Calculated properties

We ran DFT-PBE on a SrNiSn2(110) slab (space group Cmcm) (spin-unpolarized) and found that its surface energy is 0.64 J/m2.
We ran r2SCAN, against HSE06's band edges on a V_O center in lead hafnate (space group R3c) and found that its defect's donor level, below the conduction-band bottom is 1.27 eV, its defect's acceptor level, above the valence-band top is 3.50 eV and its defect's deepest level, from the nearer band edge is 1.27 eV.
We ran DFT (r2SCAN) on BaZn2F6 (space group C2/m) and found that its formation energy is -3.09 eV/atom.
We ran PET-MAD (on structures that it relaxed, not DFT) on a SrNi3Zn2(10-10) slab (space group P6/mmm) and found that its barrier to splitting gaseous NH3 by a learned potential, which relaxed the structures is 0.00 eV and its barrier to splitting adsorbed NH3 by a learned potential, which relaxed the structures is 0.44 eV.
We ran r2SCAN+rVV10 on cubic cesium hexabromostannate and found that its density is 4.58 g/cm³, its energy above competing phases is -88 meV/atom and its cohesive energy is 3.01 eV/atom.
We ran PySCF (B3LYP, small basis) on GeHF2(NEt2), 450 °C and found that its reaction energy on oxide is -0.38 eV, its log10 of the selectivity for oxide is 1.83 and its log10 of the exposure that coats the hole, in Pa·s is 3.55.
We ran DFT (r2SCAN) on an alpha-sodium cobalt oxide(10-17) slab (spin-unpolarized) and found that its surface energy is 1.32 J/m2.
When the (111) surface of CuZn2TeI3 (space group Pmm2) is calculated with HSE06, with the vacuum from r2SCAN+rVV10, the ionisation energy by HSE06 is 5.62 eV and the electron affinity by HSE06 is 3.75 eV.
When ScAl2BC3 (space group P63/mmc) is calculated with DFT (r2SCAN), the volume is 12.6 Å³/atom.
When vacancy-ordered double perovskite cesium zirconium bromide (space group Fm-3m) is calculated with DFT (r2SCAN), the hole mass in the heaviest direction is 1.69 mₑ, the holes' distance to the next band at their edge is 0.00 eV, the electrons' least distance to the next band, among the states near their edge is 0.00 eV, the holes' least distance to the next band, among the states near their edge is 0.00 eV, the distance from the electrons' edge to the other spin's is 0.00 eV and the distance from the holes' edge to the other spin's is 0.00 eV.
When sodium thioantimonate (space group I-43m) is calculated with DFT (r2SCAN), the calculated band gap is 2.43 eV.
We ran DFT (r2SCAN) on Yb2Th3 (space group P-3m1) and found that its volume is 32.6 Å³/atom.